Calculated properties

compound  symmetry  functional  lattice constant a [Å]  c [Å]
Cd2HgS2Te  P3m1, no. 156  r²SCAN  4.321  10.63
Li6MgCl8  I4/mmm  GGA-PBEsol  7.189  10.17